DFT results

| formula | case | method | remark | result |
|---|---|---|---|---|
| amorphous HfO2 with 6.7 OH per nm² | reaction acetone → C3H5O* + H* (as an enolate), 1.19 nm² cell | r2SCAN+rVV10 | one patch of a glass that a learned potential made | H-O distance at the transition state (a bond that the reaction forms) 1.22 Å; O-Hf distance at the transition state (a bond that the reaction forms) 2.17 Å; C-H distance at the transition state (a bond that the reaction breaks) 1.43 Å; lower bound on the transition state's imaginary frequency 979 cm-1 |
| pristine TiN(100) | reaction C4H10O3P* + H2 → BuPO3H2 + H* at a full inhibitor layer of butylphosphonic acid (bound by BuPO3H2 → PC4H10O3* + ½ H2; 5.6 per nm²), A = 1.78 nm² per cell | RPBE//r2SCAN+rVV10 | r2SCAN+rVV10 missed its lab check on layers' densities and losses; a higher saddle may lie on the way | transition-state energy (relative to the separated reactants) 2.85 eV; largest barrier from a minimum on the path itself 1.25 eV |